Calculated properties

Calculations on NiPdCa3(0 1 0) (space group P2_1/m) (8.3 Å film) with DFT (PBEsol) yield a surface energy per unit area of 0.9 J/m2.